{"compound": "amorphous Al38Nb11Te51 oxide", "method": "r2SCAN+rVV10", "remark": "a learned potential made the glass", "harmonic heat capacity (500 K) [J/(g K)]": 0.542, "harmonic heat capacity (600 K) [J/(g K)]": 0.563}
{"compound": "amorphous Fe78B13Co9", "method": "DFT-r2SCAN", "remark": "a learned potential made the glass; some cells are partly ordered", "harmonic heat capacity (100 K) [J/(g K)]": 0.236, "harmonic heat capacity (150 K) [J/(g K)]": 0.330, "harmonic heat capacity (200 K) [J/(g K)]": 0.384, "harmonic heat capacity (250 K) [J/(g K)]": 0.417, "harmonic heat capacity (300 K) [J/(g K)]": 0.437, "harmonic heat capacity (400 K) [J/(g K)]": 0.460}
{"compound": "Sb₃₉Se₃₉Ge₂₂ glass", "method": "r2SCAN+rVV10", "remark": "a learned potential made the glass", "harmonic heat capacity (500 K) [J/(g K)]": 0.261, "harmonic heat capacity (600 K) [J/(g K)]": 0.262}
{"compound": "Te₄₁Se₃₆As₂₃ glass", "method": "r2SCAN+rVV10", "remark": "a learned potential made the glass", "harmonic heat capacity (100 K) [J/(g K)]": 0.197, "harmonic heat capacity (150 K) [J/(g K)]": 0.224, "harmonic heat capacity (200 K) [J/(g K)]": 0.236, "harmonic heat capacity (250 K) [J/(g K)]": 0.242, "harmonic heat capacity (300 K) [J/(g K)]": 0.246, "harmonic heat capacity (400 K) [J/(g K)]": 0.249}
{"compound": "amorphous C86H14 at 2.165 g/cm³", "method": "r2SCAN+rVV10", "remark": "a learned potential made the glass", "harmonic heat capacity (100 K) [J/(g K)]": 0.144, "harmonic heat capacity (150 K) [J/(g K)]": 0.294, "harmonic heat capacity (200 K) [J/(g K)]": 0.463, "harmonic heat capacity (250 K) [J/(g K)]": 0.636, "harmonic heat capacity (300 K) [J/(g K)]": 0.806, "harmonic heat capacity (400 K) [J/(g K)]": 1.11}
{"compound": "C₀.₇₃H₀.₂₇ glass (mass density 2.692 g cm⁻³)", "method": "r2SCAN+rVV10", "remark": "a learned potential made the glass; the glass is under strong stress", "harmonic heat capacity (500 K) [J/(g K)]": 1.38, "harmonic heat capacity (600 K) [J/(g K)]": 1.62}
{"compound": "amorphous Sb41Te59", "method": "r2SCAN+rVV10", "remark": "a learned potential made the glass", "harmonic heat capacity (500 K) [J/(g K)]": 0.198, "harmonic heat capacity (600 K) [J/(g K)]": 0.198}
{"compound": "C₀.₇₈H₀.₂₂ glass (mass density 1.854 g cm⁻³)", "method": "r2SCAN+rVV10", "remark": "a learned potential made the glass", "harmonic heat capacity (500 K) [J/(g K)]": 1.45, "harmonic heat capacity (600 K) [J/(g K)]": 1.65}